CsNa₂Tl₃Cl₆ (C2/m) by r²SCAN+rVV10 -> formation energy -1.7 eV per atom
La₂NiCoO₆ (P2₁/c) by r²SCAN+U -> 3d orbital population per Co atom (occupied states) 6.9, cobalt 3d band centre (filled states only, valence band top at zero) -3.95 eV, 2p orbital population per O atom (occupied states) 4.9, oxygen 2p band centre (filled states only, valence band top at zero) -2.82 eV
Cu₅O₂(SeO₃)₂Cl₂ (P2₁/c) by r²SCAN+U -> mean atoms-in-molecules (AIM) basin volume for Cu 10.2 Å³, mean atoms-in-molecules (AIM) basin volume for Se 15.0 Å³, mean atoms-in-molecules (AIM) basin volume for Cl 25.1 Å³, mean atoms-in-molecules (AIM) basin volume for O 12.7 Å³
MgCd2ZnSe4 (I-4) by r²SCAN+rVV10 -> ΔE(VB1–VB2) 0.00 eV
Hf₂RhAl₃ (R-3m) by DFT-r2SCAN -> main component Vzz of the EFG tensor at Al -1.38 ×10²¹ V/m², ηQ(Al) 0.27, magnitude of CQ(Al) 4.88 MHz, highest Al NQR frequency 1.44 MHz
PbFe₂Cl₆ (C2/c) by r²SCAN+U+rVV10 -> 6s orbital population per Pb atom (occupied states) 2.0, lead 6s band centre (filled states only, valence band top at zero) -6.67 eV, 6p orbital population per Pb atom (occupied states) 1.2, 3d orbital population per Fe atom (occupied states) 6.2, iron 3d band centre (filled states only, valence band top at zero) -3.58 eV, 3p orbital population per Cl atom (occupied states) 5.6
La₈Ga₂Al (C2/m) by DFT-r2SCAN -> average volume per atom 32 Å3/atom
K₂ZnTe₂ (Ibam) by r²SCAN+rVV10 -> elastic tensor component C11 34.7 GPa, elastic tensor component C12 13.5 GPa, elastic tensor component C13 12.2 GPa, elastic tensor component C22 41.8 GPa, elastic tensor component C23 7.7 GPa, elastic tensor component C33 44.2 GPa
Ca₃Cu₂Zn₂Si₄ (Immm) by DFT-r2SCAN -> R at λ = 450 nm 43 %, R at λ = 550 nm 35 %, R at λ = 633 nm 42 %, R at λ = 650 nm 43 %
SrIr₃Zn₂ (P6/mmm) by DFT-r2SCAN -> elastic tensor component C11 201 GPa, elastic tensor component C12 170 GPa, elastic tensor component C13 107 GPa, elastic tensor component C33 270 GPa, elastic tensor component C44 67.7 GPa
MnPtSi (Pnma) by DFT-r2SCAN -> 3d orbital population per Mn atom (occupied states) 5.6, Mn 3d-band center vs. EF (occupied states) -3.07 eV, 5d orbital population per Pt atom (occupied states) 9.0, Pt 5d-band center vs. EF (occupied states) -4.82 eV, 3p orbital population per Si atom (occupied states) 3.2, Si 3p-band center vs. EF (occupied states) -4.74 eV
HfTiSi₂O₈ (I-4m2) by DFT-r2SCAN -> r2SCAN band gap before spin-orbit correction 2.96 eV